Simulation summary

Calculations on the Sn-vacancy pair (Sn_Ga–Vac_N) in hexagonal gallium(III) nitride (ground-state configuration in each charge state) with HSE06 (remark: not checked against measurements) yield a P_min (q = +2, EF at VBM), lowest principal value of the elastic dipole tensor Pij (P > 0 for expansion) of 5.6 eV, a middle of the three eigenvalues of the elastic dipole P, charge state q = +2, Fermi level pinned at the VBM, P > 0 for expansion of 8.9 eV and a maximum principal elastic dipole, charge +2, EF − E_VBM = 0 (positive for expansion) of 11.4 eV. With r2SCAN, we obtain for the N-vacancy pair (N_O–Vac_Al) in rhombohedral perovskite lanthanum aluminum oxide (ground-state configuration in each charge state) (remark: rough, as the host's stress is far from linear; the pair may not be bound; the supercell may bias an open shell's anisotropy; not checked against measurements) a P_min (q = -3, EF at VBM), lowest principal value of the elastic dipole tensor Pij (P > 0 for expansion) of 9.6 eV, a middle of the three eigenvalues of the elastic dipole P, charge state q = -3, Fermi level pinned at the VBM, P > 0 for expansion of 14.5 eV and a maximum principal elastic dipole, charge -3, EF − E_VBM = 0 (positive for expansion) of 17.1 eV. Calculations on the C-Y pair (C_Al–Y_Al) in alpha-aluminium oxide (ground-state configuration in each charge state) with HSE06 (remark: not checked against measurements) yield a P_min (q = -1, EF at VBM), lowest principal value of the elastic dipole tensor Pij (P > 0 for expansion) of 19.6 eV, a middle of the three eigenvalues of the elastic dipole P, charge state q = -1, Fermi level pinned at the VBM, P > 0 for expansion of 23.9 eV and a maximum principal elastic dipole, charge -1, EF − E_VBM = 0 (positive for expansion) of 30.6 eV. With r2SCAN, we obtain for the Se-vacancy pair (Se_P–Vac_In) in zinc-blende indium(III) phosphide (ground-state configuration in each charge state) a P_min (q = -1, EF at VBM), lowest principal value of the elastic dipole tensor Pij (P > 0 for expansion) of -8.1 eV, a middle of the three eigenvalues of the elastic dipole P, charge state q = -1, Fermi level pinned at the VBM, P > 0 for expansion of -3.8 eV and a maximum principal elastic dipole, charge -1, EF − E_VBM = 0 (positive for expansion) of -3.5 eV. With HSE06, we obtain for the Ca-Zr pair (Ca_Ga–Zr_Ga) in β-gallia in C2/m (ground-state configuration in each charge state) (remark: not checked against measurements) a P_min (q = 0), lowest principal value of the elastic dipole tensor Pij (P > 0 for expansion) of 21.3 eV, a second-largest principal component of the elastic dipole tensor for charge state 0 (positive if the defect expands the lattice) of 24.1 eV and an elastic dipole tensor, max. principal value (q = 0, > 0 for expansion) of 26.4 eV. Calculations on the C-N pair (C_Si–N_O) in α-quartz silicon dioxide (ground-state configuration in each charge state) with r2SCAN (remark: not checked against measurements) yield a P_min (q = -1, EF at VBM), lowest principal value of the elastic dipole tensor Pij (P > 0 for expansion) of -7.8 eV, a middle of the three eigenvalues of the elastic dipole P, charge state q = -1, Fermi level pinned at the VBM, P > 0 for expansion of -5.3 eV and a maximum principal elastic dipole, charge -1, EF − E_VBM = 0 (positive for expansion) of -2.6 eV. Calculations on the Mg-Ti pair (Mg_In–Ti_In) in bixbyite indium sesquioxide (ground-state configuration in each charge state) with DD-r2SCAN (remark: not checked against measurements) yield a P_min (q = 0), lowest principal value of the elastic dipole tensor Pij (P > 0 for expansion) of -14.7 eV, a second-largest principal component of the elastic dipole tensor for charge state 0 (positive if the defect expands the lattice) of -13.8 eV and an elastic dipole tensor, max. principal value (q = 0, > 0 for expansion) of -12.7 eV. With HSE06, we obtain for the F-Y pair (F_O–Y_Hf) in hafnium zirconate (HfZrO₄) in Pc (atomically ordered alloy, global-minimum geometry for each charge state q) (remark: not checked against measurements) a P_min (q = 0), lowest principal value of the elastic dipole tensor Pij (P > 0 for expansion) of 6.4 eV, a second-largest principal component of the elastic dipole tensor for charge state 0 (positive if the defect expands the lattice) of 8.4 eV and an elastic dipole tensor, max. principal value (q = 0, > 0 for expansion) of 12.5 eV. With r2SCAN, we obtain for C on Si's site next to S on C's site in 4H-SiC in P63mc (in its lowest form at each charge) (remark: not checked against measurements) a P_min (q = 0), lowest principal value of the elastic dipole tensor Pij (P > 0 for expansion) of -3.7 eV, a second-largest principal component of the elastic dipole tensor for charge state 0 (positive if the defect expands the lattice) of -2.8 eV and an elastic dipole tensor, max. principal value (q = 0, > 0 for expansion) of 14.6 eV. With DD-r2SCAN, we obtain for interstitial Fe in zinc-blende GaAs in F-43m (in its lowest form at each charge) a P_min (q = +1, EF at VBM), lowest principal value of the elastic dipole tensor Pij (P > 0 for expansion) of 3.8 eV, a middle of the three eigenvalues of the elastic dipole P, charge state q = +1, Fermi level pinned at the VBM, P > 0 for expansion of 3.8 eV and a maximum principal elastic dipole, charge +1, EF − E_VBM = 0 (positive for expansion) of 5.0 eV. With r2SCAN, we obtain for the In-Ti pair (In_Hf–Ti_Hf) in monoclinic hafnium dioxide in P2₁/c (ground-state configuration in each charge state) (remark: the pair may not be bound; the supercell may bias an open shell's anisotropy; not checked against measurements) a P_min (q = -2, EF at VBM), lowest principal value of the elastic dipole tensor Pij (P > 0 for expansion) of -0.8 eV, a middle of the three eigenvalues of the elastic dipole P, charge state q = -2, Fermi level pinned at the VBM, P > 0 for expansion of 2.5 eV and a maximum principal elastic dipole, charge -2, EF − E_VBM = 0 (positive for expansion) of 9.1 eV. With r2SCAN, we obtain for Sb substituting for Y in C-type yttrium(III) oxide (ground-state configuration in each charge state) (remark: not checked against measurements) a P_min (q = +2, EF at VBM), lowest principal value of the elastic dipole tensor Pij (P > 0 for expansion) of -9.1 eV, a middle of the three eigenvalues of the elastic dipole P, charge state q = +2, Fermi level pinned at the VBM, P > 0 for expansion of -9.1 eV and a maximum principal elastic dipole, charge +2, EF − E_VBM = 0 (positive for expansion) of -6.4 eV. Calculations on the Pt-Se pair (Pt_Si–Se_Si) in diamond cubic elemental silicon in Fd3̄m (ground-state configuration in each charge state) with HSE06 (remark: the spin is unsure) yield a P_min (q = 0), lowest principal value of the elastic dipole tensor Pij (P > 0 for expansion) of -9.5 eV, a second-largest principal component of the elastic dipole tensor for charge state 0 (positive if the defect expands the lattice) of 5.8 eV and an elastic dipole tensor, max. principal value (q = 0, > 0 for expansion) of 7.1 eV. With PBEsol, we obtain for the As-vacancy pair (As_P–Vac_P) in zinc-blende gallium(III) phosphide in F4̄3m (ground-state configuration along the migration path) (remark: a rival form or path lies close; not checked against measurements) a P_min (q = -1, EF at VBM), lowest principal value of the elastic dipole tensor Pij (P > 0 for expansion) of -14.5 eV, a middle of the three eigenvalues of the elastic dipole P, charge state q = -1, Fermi level pinned at the VBM, P > 0 for expansion of -14.3 eV and a maximum principal elastic dipole, charge -1, EF − E_VBM = 0 (positive for expansion) of -0.2 eV. Calculations on the Ag-vacancy pair (Ag_Zn–Vac_Zn) in zinc-blende ZnS (ground-state configuration in each charge state) with r2SCAN (remark: the pair may not be bound; not checked against measurements) yield a P_min (q = -3, EF at VBM), lowest principal value of the elastic dipole tensor Pij (P > 0 for expansion) of -0.6 eV, a middle of the three eigenvalues of the elastic dipole P, charge state q = -3, Fermi level pinned at the VBM, P > 0 for expansion of -0.4 eV and a maximum principal elastic dipole, charge -3, EF − E_VBM = 0 (positive for expansion) of 0.3 eV. With r2SCAN, we obtain for the Al-N pair (Al_Zr–N_O) in monoclinic zirconium oxide in P2₁/c (ground-state configuration in each charge state) (remark: not checked against measurements) a P_min (q = +2, EF at VBM), lowest principal value of the elastic dipole tensor Pij (P > 0 for expansion) of -7.3 eV, a middle of the three eigenvalues of the elastic dipole P, charge state q = +2, Fermi level pinned at the VBM, P > 0 for expansion of 0.0 eV and a maximum principal elastic dipole, charge +2, EF − E_VBM = 0 (positive for expansion) of 2.7 eV.